- In₃Ga₄NAs₆ (space group Cm): SevenNet-l3i5+D3(BJ) (machine-learned potential) volume 23 Å³/atom
- TlNa₂Bi (space group Pmmn): DFT (r2SCAN) electron effective mass 0.20 m_e
- MgTi₃C (space group Pm3̄m), on the lattice of MgZr3C: hybrid DFT (HSE06) density of states within about 0.2 eV of the Fermi level 0.529 states/eV per atom
- FeGaO₄ (space group P2₁/c): DFT (PBEsol) (remark: not the ground state) density of states within about 0.4 eV of the Fermi level 0.357 states/eV per atom, spin polarisation near the Fermi level -11.14 %, largest spin moment on one atom 2.075 μB
- NbAu₂ (space group Fd3̄m): WC density of states within about 0.2 eV of the Fermi level 1.756 states/eV per atom
- AgTiSnS4 (space group Imma), +2% uniaxial strain along [001]: PET-OMAD-S (machine-learned potential) volume 21 Å³/atom
- NaInSnF₆ (space group P312): TASK electron effective mass 0.92 m_e
- RuPt₄NiSi₄ (space group Amm2): AM05 (remark: doubtful: it includes the strain energy of another functional's geometry) formation energy -0.6 eV/atom